r2SCAN gives Ni6CaB4 (P-3m1) an ε2 at 3 eV excluding the intraband (Drude) term of 12 and an ε2 at 5 eV excluding the intraband (Drude) term of 5.7.